Computed values

When an O atom (of a hydroxyl; neighbours Ga at 2.08 Å (which has 5 O), Zn at 2.11 Å (4 O), In at 2.19 Å (5 O); H at 0.973 Å; 0.97 Å from the defect) at an O vacancy holding two H (charge +2; as one H on metal and a hydroxyl; the missing O was bonded to 2 In and 1 Ga; nearest metals Ga at 1.8 Å, In at 2.1 Å, In at 3.0 Å, Ga at 3.7 Å and Ga at 3.7 Å) in non-crystalline InGaZnO4 is calculated with r²SCAN ΔSCF (remark: a learned potential made the glass; without the cell's charged background, about 0.2 eV higher per unit of positive charge), the XPS chemical shift ΔE_b of the O 1s level relative to its mean in the defect-free film is 1.61 eV.
When an O atom (in Cl4MoO; bonded to Mo, and to Si of the surface) of reacted MoOCl4 (inserted into a surface Si-O bond) on dried a-SiO2 with strained, exposed Si atoms and 1.4 free OH groups per nm² (θ = 0.69 nm⁻²) is calculated with r²SCAN ΔSCF on r²SCAN+rVV10 geometries (remark: not checked against measurements; one small patch, and a learned potential made the glass; the surface is metastable, as it has a lower form; other products may be lower), the E_B(O 1s) − E_B(O 1s, O bonded to Mo in MoOCl4 gas) is -1.55 eV, the O 1s binding-energy shift excluding final-state relaxation, relative to O bound to Mo in gaseous MoOCl4 is -1.10 eV and the final-state component ΔE_final of the O 1s shift from O bonded to Mo in MoOCl4 gas is -0.45 eV.
We ran PBEsol ΔSCF on HSE06 geometries on an O atom (bonded to 1 Si at 1.60 Å and 1 Al at 1.76 Å with an angle of 143°; 1.4 Å into the amorphous SiO2 from the interface) in a stack of amorphous Al2O3 film on amorphous SiO2 (remark: atoms' shifts narrowly missed their lab check; one small model of the interface; includes this model's interface dipole) and found that its E_B − ⟨E_B⟩ for O 1s (average taken inside the amorphous Al2O3) is -0.58 eV, its O 1s XPS shift (initial-state part, referenced to the average peak position inside the amorphous Al2O3 film) is -0.88 eV and its final-state term of ΔE_B(O 1s) relative to the mean line inside the a-Al2O3 is 0.30 eV.
When an O atom (bonded to 2 Hf at 2.06 to 2.18 Å and 1 W at 2.09 Å; 2.0 Å from the defect's centre; 2.1 Å into the orthorhombic Hf0.5Zr0.5O2 from the electrode's outer plane that the polarization points away from) at an O vacancy (3.9 Å into the orthorhombic Hf0.5Zr0.5O2 from the electrode's outer plane that the polarization points away from) in a stack of orthorhombic Hf0.5Zr0.5O2 between W(001) electrodes with 6.0 more O per nm² is calculated with r²SCAN ΔSCF (remark: atoms' shifts narrowly missed their lab check; one small model of the interface; the stack has a lower, rebuilt form; includes a wider rearrangement of the stack; the shift's zero is unsure by a few tenths of an eV), the core-level O 1s binding-energy shift (relative to the mean line 3 to 5.5 Å from the metal in the orthorhombic Hf0.5Zr0.5O2 without the defect) is -0.66 eV.
When an O atom (bonded to 2 Si at 1.62 to 1.65 Å with an angle of 137°; 2.2 Å from the defect's centre; 1.9 Å into the amorphous SiO2 from the interface) at a Si dangling bond (backed by three O) with added Cl (charge 0; 2.9 Å into the amorphous SiO2 from the interface) in a stack of SiO2 on Si(001) is calculated with PBEsol ΔSCF on HSE06 geometries (remark: atoms' shifts narrowly missed their lab check; one small model of the interface), the O 1s binding energy shift relative to the average inside the defect-free amorphous SiO2 is -0.36 eV, the initial-state part of ΔE_B(O 1s) w.r.t. the mean E_B of interior sites in amorphous SiO2 with the defect absent is 0.29 eV and the O 1s binding energy shift arising from final-state effects, relative to the average line inside the amorphous SiO2 in the absence of the defect is -0.65 eV.
When an O atom (neighbours Ga at 1.86 Å (which has 5 O), Ga at 1.88 Å (6 O), In at 2.07 Å (4 O); 3.52 Å from the defect) at an O vacancy (charge 0; the missing O was bonded to 1 In and 3 Ga; nearest metals In at 1.5 Å, Ga at 1.6 Å, Ga at 2.7 Å, Ga at 2.7 Å and Ga at 3.1 Å) in amorphous In-Ga oxide (In:Ga = 1:1) is calculated with LAK ΔSCF on r²SCAN geometries (remark: not checked against measurements; a learned potential made the glass; includes a lasting rearrangement of the glass), the XPS chemical shift ΔE_b of the O 1s level relative to its mean in the defect-free film is -0.24 eV.
When an O atom (bonded to 2 Si at 1.63 to 1.64 Å with an angle of 134°; 5.4 Å from the defect's centre; 3.6 Å into the amorphous SiO2 from the interface) at an O vacancy (charge 0; 0.5 Å into the monoclinic HfO2 from the interface) in a stack of monoclinic HfO2(001) on amorphous SiO2 is calculated with HSE06 ΔSCF (remark: atoms' shifts narrowly missed their lab check; one small model of the interface; includes this model's interface dipole), the O 1s core-level shift (CLS) referenced to the mean binding energy within the m-HfO2 in the absence of the defect is 1.60 eV.
We ran HSE06 ΔSCF on r²SCAN geometries on an O atom (of a hydroxyl; neighbours Zn at 2.06 Å (which has 5 O), Ga at 2.08 Å (5 O), In at 2.12 Å (6 O); H at 0.997 Å; 1.0 Å from the defect) at interstitial H (charge +1; as a hydroxyl; nearest metals Zn at 2.5 Å, Ga at 2.5 Å, In at 2.6 Å, Ga at 2.7 Å and In at 2.8 Å) in amorphous mixed oxide of indium, gallium and zinc in the atomic proportions 2:1:1 (remark: a learned potential made the glass; without the cell's charged background, about 0.2 eV higher per unit of positive charge) and found that its XPS chemical shift ΔE_b of the O 1s level relative to its mean in the defect-free film is 1.59 eV.
We ran HSE06 ΔSCF on r²SCAN geometries on interstitial hafnium (Hf_{i}) in m-hafnium oxide (charge 0, atom: O with 4 Hf at 2.10 to 2.19 Å, 2.1 Å from the defect) (remark: such values missed their lab check) and found that its ΔE_B(O 1s) relative to the same site in the perfect lattice is 0.42 eV and its O 1s core-level binding energy shift relative to the average over O sites in the perfect crystal is 0.16 eV.
We ran HSE06 ΔSCF on r²SCAN geometries on a defect pair of a vacancy on the oxygen sublattice and silicon incorporated on the indium sublattice (V_{O}–Si_{In}) in c-indium oxide (charge +3, on the In site with 6 O at 2.13 to 2.23 Å, atom: O with 1 Si at 1.66 Å and 3 In at 2.38 to 2.43 Å, 1.7 Å from the defect) (remark: such values missed their lab check) and found that its change in oxygen 1s binding energy from its perfect-crystal value is 1.71 eV.